Calculated properties

DFT-LDA run on In2P2S2Te5Se [P1] (remark: doubtful: it includes the strain energy of another functional's geometry) finished: formation energy referenced to the P1 phases of InPSSe3 and InPSTe3 = 8.584 meV/atom
SCAN+rVV10 run on In2P2S2TeSe5 [P1] (remark: doubtful: it includes the strain energy of another functional's geometry) finished: formation energy referenced to the P1 phases of InPSSe3 and InPSTe3 = 7.185 meV/atom